Q: What does RPBE give for Cu substituting for Al at the Σ9 (221)[1-10] symmetric tilt grain boundary in CsCl-type RuAl (one solute atom per 0.80 nm²) (remark: not checked against measurements)?
A: The segregation energy from a substitutional site in bulk RuAl (negative if bound) (most stable site) is -0.39 eV.